Simulation summary

DFT (PBEsol) predicts that Mg substituting for Sc at the Σ5 (210)[001] symmetric tilt grain boundary in L12 Al3Sc (0.89 solute atoms per nm²) (remark: not checked against measurements) has an E$_{seg}$ (best site, relative to the matching site in bulk Al$_3$Sc, negative if bound) of -0.52 eV.